AuBr2S2Se4 (P-1), (010) surface plane by r2SCAN+rVV10 -> surface energy 0.18 J/m²
NZr3 (R-3c), (11-26) surface plane by r2SCAN -> surface energy 2.02 J/m²